Computed values

[r2SCAN meta-GGA] 3C-SiC:P (F-43m, [P] = 1.5×10²¹ cm⁻³, 3.12% of C sites), neutral dopants in a periodic supercell, undoped r2SCAN lattice parameters, without SOC (remark: not checked against measurements): energy shift of the top of the valence band on doping, with the cores of the host atoms lined up = -0.010 eV, retained spectral weight at the valence band maximum (VBM) = 97 %, P contribution to the valence band maximum = 4.5 %, conduction-band shift ΔE_c relative to the undoped crystal, aligned at the host cores = -0.110 eV, Bloch spectral weight of the CB edge = 99 %, P contribution to the conduction band minimum = 3.0 %
[scalar-relativistic r2SCAN] an isolated pair of neutral Ti and Tc atoms, lowest electronic state found, spin-unrestricted: S² expectation value at an internuclear distance of 0.6 Å = 0.76, S² expectation value at an internuclear distance of 0.7 Å = 0.75, S² expectation value at an internuclear distance of 0.8 Å = 0.75, S² expectation value at an internuclear distance of 0.9 Å = 0.75, S² expectation value at an internuclear distance of 1 Å = 0.75, S² expectation value at an internuclear distance of 1.1 Å = 0.75
[ωB97X-D3(BJ)] intermediate of the gas-phase oxidative addition Ru(dmbd)(CO)2 + CH4 → RuH(dmbd)(CH3)(CO)2, singlet, with both the old and the new bonds; dmbd: 2,3-dimethylbutadiene: length of the C–H bond that is cleaved in the reaction = 1.12 Å, MBO of the C–H bond that breaks in the reaction = 0.87, r(Ru–C) for the bond made in the reaction = 2.70 Å, Mayer bond order of the Ru–C bond formed in the reaction = 0.19, r(Ru–H) for the bond made in the reaction = 2.03 Å, Mayer bond order of the Ru–H bond formed in the reaction = 0.13
[HSE06 on r2SCAN geometries] amorphous 1:4:1 indium-gallium-zinc oxide, In atom (with a share of the trapped electrons; neighbours O at 2.11, 2.23, 2.27 and 2.46 Å; nearest metal Ga at 2.66 Å; 4.24 Å from the defect) at interstitial H (charge -1; as a hydroxyl; nearest metals Ga at 2.4 Å, Ga at 2.5 Å, Ga at 2.9 Å, In at 3.1 Å and Ga at 3.3 Å) (remark: such values missed their lab check, which had only other elements; a learned potential made the glass; metals trap two of the electrons, and in HSE06 such forms are almost never as stable as charge +1): QCC C_Q for In-115 = -459 MHz, electric-field-gradient (EFG) asymmetry η = 0.17
[DD-RSH-CAM] baddeleyite-type HfO2, potassium at an interstitial site (remark: the carriers may be the host's own; a lower state may be missing; a further charge may be stable; this method missed its lab check): maximum stable charge state, q_max = 1 e, lower limit of the stable charge states = 0.00 e
[ωB97X-D3(BJ)] gas-phase ligand exchange Ir(EtCp)(chd) + Al(CH3)3 → Ir(CH3)(chd) + Al(EtCp)(CH3)2, chd: 1,3-cyclohexadiene: d(Ir-C) for the reacting bond of reactant 1 = 2.19 Å, Mayer bond order in reactant 1 of the Ir–C bond involved in the reaction = 2.12, Hirshfeld charge q_Ir in reactant 1 = 0.15 e, reacting Al-C bond distance in reactant 2 = 1.96 Å, Mayer bond order (MBO) of the reactive Al–C bond in the second reactant = 1.05, Al Hirshfeld charge (reactant 2) = 0.59 e
[r2SCAN+rVV10] wurtzite CdSe [#186], carbon dopant on a selenium site: QTAIM charge of the C atom with the defect in the +3 charge state = -0.68 e, QTAIM charge of the C atom with the defect in the 0 charge state = -0.91 e, QTAIM charge of the C atom with the defect in the -1 charge state = -1.07 e, QTAIM charge of the C atom with the defect in the -2 charge state = -1.20 e
[DD-PBE0 on r2SCAN geometries] an extra Cu atom in amorphous Ge2As3Se5, charge -1, Fermi level at mid-gap, mean over cells' lowest sites (remark: not checked against measurements; a learned potential made the glass; the guest binds to a flaw of the glass in some cells; the glass settled further in some cells): solution energy (atomic Cu reference) = -2.79 eV
[ωB97M-V/SMD//B3LYP-D4 with 12 explicit outer waters] reaction [Zn(C2H4NO2)(H2O)4]⁺ + C2H4NO2⁻ ⇌ [Zn(C2H4NO2)2(H2O)2] + 2 H2O in aqueous solution, ligand, in any protonation state: glycinate (remark: this method missed its lab check; the method's mean absolute error on like measurements is 1.8 log units): log K for binding at 25 °C = 4.3, Δ_rG° at 25 °C = -24.4 kJ/mol
[r2SCAN meta-GGA] amorphous In-Ga-Zn oxide (In:Ga:Zn = 1:3:2), O atom (bonded to 2 In and 1 Ga; 2.60 Å from the defect) at interstitial H (charge -1; as H on metal; nearest metals Zn at 1.7 Å, In at 1.8 Å, Ga at 2.8 Å, In at 3.2 Å and Zn at 3.2 Å) (remark: such values missed their lab check; a learned potential made the glass; the structure isn't a minimum in HSE06; usually not the lowest form at this charge): oxygen-17 quadrupolar coupling C_Q = 4.25 MHz, electric-field-gradient (EFG) asymmetry η = 0.40
[PBE0-D3(BJ)] gas-phase reaction AsH3 + HF → AsH2F + H2 (remark: not checked against measurements; the barrier from the reactants' complex may be much higher): Δ‡H (one step, 298 K, from separated reactants) = 215.3 kJ/mol, ΔS‡ (298 K, 1 bar), one step, relative to separated reactants = -116 J/(mol K)
[HSE06 ΔSCF on r2SCAN geometries] amorphous 2:1:2 indium-gallium-zinc oxide, O atom (neighbours Zn at 1.99 Å (which has 3 O), Zn at 2.00 Å (4 O), Zn at 2.01 Å (5 O), In at 2.27 Å (5 O); 2.97 Å from the defect) at an O vacancy holding one H (charge -1; as H on metal; the missing O was bonded to 1 In, 1 Ga and 1 Zn; nearest metals Ga at 1.9 Å, Zn at 1.9 Å, In at 2.2 Å, In at 3.5 Å and Ga at 3.5 Å) (remark: not checked against measurements; a learned potential made the glass; it may ionize in a larger cell; metals trap two of the electrons, and in HSE06 such forms are almost never as stable as charge +1; without the cell's charged background, about 0.2 eV higher per unit of positive charge): O 1s BE shift vs. mean O BE of the defect-free film = -0.16 eV